Computed values

methylated amorphous SiO2 with 2.8 × 10¹⁴ Si-CH3/cm² and 1.4 × 10¹⁴ OH/cm² (SiOCH model), (benzene)(1,3-cyclohexadiene)ruthenium adsorbed on a full inhibitor layer of bis(dimethylamino)dimethylsilane (bound by SiMe2(NMe2)2 + H* → SiC4H12N* + C2H7N; 0.7 per nm²), 1.45 nm² cell | HSE06-D3(BJ)//r²SCAN+rVV10 (remark: not checked against measurements; one patch of a glass that a learned potential made; the slab may have a lower form) | molecular E_ads, negative for exothermic adsorption -0.77 eV
amorphous Si3N4 with 4.3×10¹⁴ cm⁻² NH2 and 4.3×10¹⁴ cm⁻² NH, tetrakis(ethylmethylamido)hafnium adsorbed, 2.33 nm² cell | HSE06-D3(BJ)//r²SCAN+rVV10 (remark: not checked against measurements; one patch of a glass that a learned potential made; the slab has a lower form) | molecular E_ads, negative for exothermic adsorption -1.36 eV
amorphous HfO2 with 6.7 OH per 100 Å² of surface, tetrakis(tert-butoxo)hafnium adsorbed on a full inhibitor layer of aniline (bound by aniline + OH* → C6H6N* + H2O; 4.2 per nm²), less one molecule per cell,, 1.19 nm² cell | rev-vdW-DF2//r²SCAN+rVV10 (remark: not checked against measurements; crowded by its periodic images; one patch of a glass that a learned potential made) | molecular E_ads, negative for exothermic adsorption -0.90 eV
F/TiN(111) (1 ML, adsorbed at the next-layer N sites), MoF6 adsorbed, 0.93 nm² cell | r²SCAN+rVV10 (remark: not checked against measurements; includes a rearrangement of the surface) | molecular E_ads, negative for exothermic adsorption -2.11 eV
bare W(110), MoCl5 adsorbed on a full inhibitor layer of tris(dimethylamino)(methyl)silane (bound by SiMe(NMe2)3 → SiC5H15N2* + C2H6N*; 1.3 per nm²), less one molecule per cell,, 1.48 nm² cell | rev-vdW-DF2//r²SCAN+rVV10 (remark: not checked against measurements) | molecular E_ads, negative for exothermic adsorption -6.39 eV
amorphous Al2O3 with 7.2 OH per 100 Å² of surface, MoCl5 adsorbed on a full inhibitor layer of (dimethylamino)trimethylsilane (bound by SiMe3(NMe2) + H* → SiC3H9* + C2H7N; 2.7 per nm²), less one molecule per cell,, 1.11 nm² cell | r²SCAN+rVV10 (remark: not checked against measurements; one patch of a glass that a learned potential made; the slab has a lower form) | molecular E_ads, negative for exothermic adsorption -1.44 eV
bare Ru(0001), benzoic acid adsorbed, 1.01 nm² cell | optB88-vdW//r²SCAN+rVV10 (remark: not checked against measurements) | molecular E_ads, negative for exothermic adsorption -2.57 eV